DFT results

According to BEEF-vdW, Sc2InN3 (Immm) (at 10 GPa) has a calculated smallest direct gap of 1.702 eV.

According to r2SCAN, Mg2CdO3 (P-3m1) (remark: without LO-TO splitting) has a highest zone-center phonon frequency of 603 cm⁻¹.

At the PET-OMat-S (machine-learned potential) level, Ba<sub>4</sub>ZnCd (Cmmm) shows a shear modulus (Hill average) of 8.73 GPa, a Young's modulus (Hill average) of 21.62 GPa, a Poisson's ratio (Hill average) of 0.238, a longitudinal speed of sound in a polycrystal of 2.404 km/s, a transverse speed of sound in a polycrystal of 1.409 km/s and an elastic Debye temperature of 130.0 K.

At the PBEsol+SOC level, RhInO<sub>4</sub> (P2<sub>1</sub>/c) shows a density of states within about 0.4 eV of the Fermi level of 0.646 states/eV per atom.

At the r2SCAN level, InAl2NAs2 (Imm2) (-2.25% biaxial strain in the (100) plane, other dimensions held) shows a lowest optical phonon at the zone centre (negative if imaginary) of 102.7 cm⁻¹.

At the PBEsol level, SrRuRhP2 (I-4m2) shows a formation energy of -1.0 eV per atom.

According to PBEsol, CoGe<sub>2</sub> (Cmce) (+3.6% shear strain between [001] and [100]) has a calculated band gap of 0.0 eV. As measured, unstrained CoGe2 (phase not stated) has a band gap of 0 eV (metallic, no gap).

At the PBEsol level, HfTaRh<sub>6</sub> (P4/mmm) shows a calculated band gap of 0.0 eV.